First-principles data

At the r²SCAN level, Ni8PdS8 (Fm-3m, No. 225) shows a density ρ of 5.34 g/cm3, an E_hull (compound itself excluded from the hull) of 23 meV per atom, a cohesive energy (E_coh) of 4.27 eV atom⁻¹ and a DOS at EF of 0.90 per eV per atom.
At the r²SCAN level, Heusler GeMnNi2 (Fm-3m, No. 225) shows a density ρ of 8.48 g/cm3, an E_hull (compound itself excluded from the hull) of 24 meV per atom, a cohesive energy (E_coh) of 4.39 eV atom⁻¹ and a DOS at EF of 0.52 per eV per atom.
According to r²SCAN, Si2BP (P-4m2) has a density ρ of 2.67 g/cm3, a cohesive energy (E_coh) of 4.91 eV atom⁻¹ and a DOS at EF of 0.035 per eV per atom.
At the r2SCAN+rVV10 level, PbTeY2 (R-3m, No. 166) shows a density ρ of 7.05 g/cm3, an E_hull (compound itself excluded from the hull) of 16 meV per atom, a cohesive energy (E_coh) of 4.78 eV atom⁻¹ and a DOS at EF of 0.16 per eV per atom.
At the r²SCAN level, GeSiTi (Cmcm, No. 63) shows a density ρ of 5.43 g/cm3, an E_hull (compound itself excluded from the hull) of 56 meV per atom, a cohesive energy (E_coh) of 4.89 eV atom⁻¹ and a DOS at EF of 0.23 per eV per atom.
At the r²SCAN level, Ag5Au4Li (Cmmm, No. 65) shows a density ρ of 13.07 g/cm3, an E_hull (compound itself excluded from the hull) of 11 meV per atom, a cohesive energy (E_coh) of 3.12 eV atom⁻¹ and a DOS at EF of 0.25 per eV per atom.
According to r²SCAN, cubic K2LiAlF6 (Fm-3m) has a density ρ of 3.15 g/cm3, an E_hull (compound itself excluded from the hull) of -34 meV per atom and a cohesive energy (E_coh) of 4.71 eV atom⁻¹. When K2LiAlF6 (high-temperature form, P3m1) is measured, the density is 2.996 g/cm³ (single crystal, directly measured density).
At the r²SCAN level, AsBaOSbSr3 (I4mm, No. 107) shows a density ρ of 4.76 g/cm3, an E_hull (compound itself excluded from the hull) of -2 meV per atom and a cohesive energy (E_coh) of 4.10 eV atom⁻¹.
According to r²SCAN, Ba3O7Ru2 (I4/mmm, No. 139) has a density ρ of 6.98 g/cm3, an E_hull (compound itself excluded from the hull) of 10 meV per atom, a cohesive energy (E_coh) of 5.39 eV atom⁻¹ and a DOS at EF of 0.17 per eV per atom.
According to GGA-PBEsol, PtSnSi (R-3m) has a density ρ of 9.68 g/cm3, an E_hull (compound itself excluded from the hull) of 26 meV per atom and a DOS at EF of 0.37 per eV per atom.
At the r2SCAN+rVV10 level, AsS3Sc4 (I4/mmm, No. 139) shows a density ρ of 3.99 g/cm3, an E_hull (compound itself excluded from the hull) of 9 meV per atom, a cohesive energy (E_coh) of 5.67 eV atom⁻¹ and a DOS at EF of 0.44 per eV per atom.
According to r²SCAN, LiMn2O4 (lithium manganese oxide) (I4_1/amd, No. 141) has a density ρ of 4.35 g/cm3, an E_hull (compound itself excluded from the hull) of 20 meV per atom, a cohesive energy (E_coh) of 4.91 eV atom⁻¹ and a DOS at EF of 0.43 per eV per atom. Experimentally, LiMn2O4 (spinel, Fd-3m) has a density of 4.2 g/cm³ (theoretical density).
According to r2SCAN+rVV10, BaMgF4 (barium magnesium fluoride) (Cmcm, No. 63) has a density ρ of 4.73 g/cm3, an E_hull (compound itself excluded from the hull) of 13 meV per atom and a cohesive energy (E_coh) of 5.32 eV atom⁻¹. Measurements on BaMgF4 (Cmc21) find a density of 4.5 g/cm³.
At the r2SCAN+U level, CrLiO4V (Imma, No. 74) shows a density ρ of 4.10 g/cm3 and an E_hull (compound itself excluded from the hull) of 23 meV per atom.
At the r2SCAN+rVV10 level, cubic potassium hexachlorostannate (Fm-3m, No. 225) shows a density ρ of 2.82 g/cm3, an E_hull (compound itself excluded from the hull) of 6 meV per atom and a cohesive energy (E_coh) of 3.25 eV atom⁻¹. In experiments on it, the density is 2.71 g/cm³ (cubic).
At the r²SCAN level, Nb2C (diniobium carbide) (Pnma, No. 62) shows a density ρ of 7.78 g/cm3, an E_hull (compound itself excluded from the hull) of -65 meV per atom, a cohesive energy (E_coh) of 7.42 eV atom⁻¹ and a DOS at EF of 0.20 per eV per atom. Measurements on Nb2C (hexagonal) find a density of 7.8 g/cm³ (298 K). Measurements on Nb2C (hexagonal, P63/mmc) find a cohesive energy of 8.1 eV per atom (atomization energy from thermochemical data at 298 K).